{"compound": "amorphous InGaZnO4 of low density (5.53 g/cm³)", "system": "Zn atom (neighbours O at 1.95, 1.96, 1.98 and 2.09 Å; nearest metal Zn at 2.89 Å; 2.54 Å from the defect) at interstitial H (charge +1; as a hydroxyl; nearest metals Zn at 2.5 Å, In at 2.6 Å, Zn at 2.6 Å, Ga at 2.7 Å and Zn at 2.9 Å)", "method": "HSE06 ΔSCF on r2SCAN geometries", "remark": "not checked against measurements; a learned potential made the glass; the structure isn't a minimum in HSE06; includes a lasting rearrangement of the glass; without the cell's charged background, about 0.2 eV higher per unit of positive charge", "ΔEB(Zn 2p) with respect to the pristine-film Zn average [eV]": 0.53}
{"compound": "amorphous In-Ga-Zn-O (In:Ga:Zn = 3:2:1)", "system": "Zn atom (neighbours O at 1.92, 1.94, 2.04 and 2.13 Å; nearest metal Ga at 3.02 Å), pristine, quenched model 2", "method": "r2SCAN ΔSCF", "remark": "not checked against measurements; a learned potential made the glass", "ΔEB(Zn 2p) with respect to the pristine-film Zn average [eV]": 0.23}
{"compound": "amorphous In-Ga-Zn-O (In:Ga:Zn = 2:1:1)", "system": "Zn atom (neighbours O at 1.91, 1.93 and 1.99 Å; H at 1.73 Å; nearest metal Zn at 2.94 Å; 1.73 Å from the defect) at an O vacancy holding one H (charge -1; as H on metal; the missing O was bonded to 3 In and 1 Zn; nearest metals Zn at 1.9 Å, In at 2.2 Å, In at 2.2 Å, In at 2.8 Å and Zn at 3.5 Å)", "method": "HSE06 ΔSCF on r2SCAN geometries", "remark": "not checked against measurements; a learned potential made the glass; it may ionize in a larger cell; metals trap two of the electrons, and in HSE06 such forms are almost never as stable as charge +1; without the cell's charged background, about 0.2 eV higher per unit of positive charge", "ΔEB(Zn 2p) with respect to the pristine-film Zn average [eV]": 0.25}
{"compound": "amorphous In-Zn-O with In:Zn = 1:3", "system": "Zn atom (neighbours O at 1.95, 1.95 and 2.00 Å; H at 1.58 Å; nearest metal Zn at 2.83 Å; 1.58 Å from the defect) at an O vacancy holding two H (charge 0; as two H on metals; the missing O was bonded to 1 In and 3 Zn; nearest metals Zn at 1.9 Å, Zn at 2.1 Å, Zn at 2.2 Å, In at 2.3 Å and Zn at 3.0 Å)", "method": "r2SCAN ΔSCF", "remark": "not checked against measurements; a learned potential made the glass", "ΔEB(Zn 2p) with respect to the pristine-film Zn average [eV]": 0.23}